## TiN(100)/AgGaTe₂(110) interface
r2SCAN+rVV10 results
closest atomic contact across the interface: 2.72 Å
interface dipole potential step ΔV: -2.23 eV

## Pm-3m NiAl(110) on P21/c HfO2(10-1)
r2SCAN+rVV10 results
closest atomic contact across the interface: 1.81 Å
interface dipole potential step ΔV: 1.14 eV

## Al(110)/Ba₂ZnAs₂(010) interface
r2SCAN+rVV10 results
closest atomic contact across the interface: 2.38 Å
interface dipole potential step ΔV: 2.25 eV

## I4/mcm CoSn2(100) on P-4m2 AlGaAs2(100) [zincblende (110)]
r2SCAN+rVV10 results
closest atomic contact across the interface: 2.62 Å
interface dipole potential step ΔV: -0.373 eV